Compound, System, Theory, Remark, "Reactant-state energy relative to the separated neutral dangling bond, H2 gas molecule and hole at the top of the GaAs valence band [eV]"
Ga3≡As• dangling bond near the HfO2/GaAs(110) interface, "1.2 Å into the GaAs from interface 2, the lower (110) face of GaAs against HfO2, total charge +1, reaction: among the atoms of As-H + H on an anion, a step that breaks As-H and O-H and forms As-H and As-H", DFT (r2SCAN), one path at one site in one model; not checked against measurements, -0.29